Calculated properties

Compound	Space group	Functional	Remark	Result
BaVO₃	P6₃/mmc, hexagonal	r2SCAN meta-GGA	-	maximum magnetic moment on an individual atom 0.37 μB; magnetisation μ_0M 0.00 T; energy of the lowest non-ferromagnetic order relative to the ferromagnetic state -20 meV per magnetic atom
CrSO₄·H₂O	C2/c, monoclinic	DFT (PBE)	-	maximum magnetic moment on an individual atom 3.11 μB; magnetisation μ_0M 0.00 T; energy of the lowest non-ferromagnetic order relative to the ferromagnetic state -8.9 meV per magnetic atom
Nd4Cu3ReO12	Pmmn	r2SCAN meta-GGA	4f moments left out; the magnetic order is undecided	maximum magnetic moment on an individual atom 0.46 μB; magnetisation μ_0M 0.08 T; unsigned degree of spin polarisation at E_F 56 %; energy of the lowest non-ferromagnetic order relative to the ferromagnetic state 0.0 meV per magnetic atom
NiMnAc2O6	Fm-3m	r2SCAN+U	-	maximum magnetic moment on an individual atom 2.75 μB; magnetisation μ_0M 0.48 T
Mn2O3F	Amm2	r2SCAN+rVV10	-	maximum magnetic moment on an individual atom 3.06 μB; magnetisation μ_0M 0.00 T; energy of the lowest non-ferromagnetic order relative to the ferromagnetic state -42.6 meV per magnetic atom
CeIr2BeSi	P4/nmm	DFT (PBE)	-	maximum magnetic moment on an individual atom 0.52 μB; magnetisation μ_0M 0.10 T; unsigned degree of spin polarisation at E_F 32 %; energy of the lowest non-ferromagnetic order relative to the ferromagnetic state 4 meV per magnetic atom
Zr₅FePt₃	P6₃/mcm, hexagonal	r2SCAN meta-GGA	-	maximum magnetic moment on an individual atom 1.75 μB; magnetisation μ_0M 0.00 T; unsigned degree of spin polarisation at E_F 0.0 %; energy of the lowest non-ferromagnetic order relative to the ferromagnetic state -13 meV per magnetic atom
Cm₂RuSi₃	Fmmm, orthorhombic	r2SCAN meta-GGA	-	maximum magnetic moment on an individual atom 6.85 μB; magnetisation μ_0M 0.00 T; unsigned degree of spin polarisation at E_F 0.0 %; energy of the lowest non-ferromagnetic order relative to the ferromagnetic state -21 meV per magnetic atom
LiEuF₃	R-3c, rhombohedral	r2SCAN+rVV10	-	maximum magnetic moment on an individual atom 6.78 μB; magnetisation μ_0M 1.46 T; energy of the lowest non-ferromagnetic order relative to the ferromagnetic state 4 meV per magnetic atom
Cs₃NiO₂(O₂)	P-1, triclinic	r2SCAN+U	-	maximum magnetic moment on an individual atom 0.74 μB; magnetisation μ_0M 0.06 T; energy of the lowest non-ferromagnetic order relative to the ferromagnetic state 16 meV per magnetic atom
FeCo9Ge20	R-3m	r2SCAN meta-GGA	-	maximum magnetic moment on an individual atom 2.18 μB; magnetisation μ_0M 0.00 T; unsigned degree of spin polarisation at E_F 0.0 %; energy of the lowest non-ferromagnetic order relative to the ferromagnetic state -23 meV per magnetic atom
RbMn₄AsS₃	Amm2, orthorhombic	r2SCAN+rVV10	-	maximum magnetic moment on an individual atom 3.87 μB; magnetisation μ_0M 0.00 T; energy of the lowest non-ferromagnetic order relative to the ferromagnetic state -513 meV per magnetic atom